First-principles data

compound & space group & system & theory & remark & magnetic moment [μB/atom] \\
\hline
CoPt₂Zn & P4mm & constrained to the CoNi₂Zn lattice & HSE06 & - & 0.52 \\
PbVO3 & P21/m & spins ferromagnetic & optB88-vdW & - & 0.20 \\
PdNi2Cd & P4/mmm & - & GGA-PBEsol & - & 0.25 \\
FeCuC5N6O & I4mm & +1.6% biaxial strain in the (110) plane, other dimensions held & r²SCAN & - & 0.07 \\
TiCo₇ & Fm-3m & - & r²SCAN-L & doubtful & 1.24 \\
MgHgMn₂Te₄ & R3m & - & HSE06 & not the ground state & 1.25 \\
VSn₂PtSe₈ & P3m1 & +1.6% uniaxial deformation along [0001] & r²SCAN+rVV10 & - & 0.10 \\
CrIr₃ & Pm-3m & - & OFR2 & - & 0.31 \\
V2TiS4Se2 & P3m1 & - & HSE06 & - & 0.23 \\
RhCo₃Ni₂Ga₆ & I4/mmm & - & HSE06 & doubtful & 0.38 \\
α-MnMoO4-type CrVO₄ & C2/m & P = 1.5 GPa & EV93 & - & 0.50 \\
CoNi₆Sb & P4/mmm & (110) in-plane biaxial strain of -0.5% & r²SCAN & - & 0.58 \\
Cr₂NiCu & P4/mmm & - & HSE03 & - & 0.02 \\
MnCr2GeSe6 & R3 & - & r²SCAN & - & 0.96 \\
Sc2MnGeO6 & R3 & - & GGA-PBEsol & - & 0.50 \\
MnFe2Ni8 & C2/m & - & LDA & - & 1.15 \\